{"formula": "uncovered Cu(111) surface", "case": "reaction B2H6 → H* + B2H5* (dissociative adsorption), in-plane supercell area 0.88 nm²", "xc": "r2SCAN+rVV10", "transition-state interatomic distance of the B–H bond broken in the reaction [Å]": 1.59, "lower bound on the imaginary frequency of the transition state [1/cm]": 600}
{"formula": "uncovered W(110) surface", "case": "reaction BH3 → BH2* + H* (dissociative adsorption), in-plane supercell area 1.13 nm²", "xc": "r2SCAN+rVV10", "transition-state interatomic distance of the B–H bond broken in the reaction [Å]": 1.69, "lower bound on the imaginary frequency of the transition state [1/cm]": 518}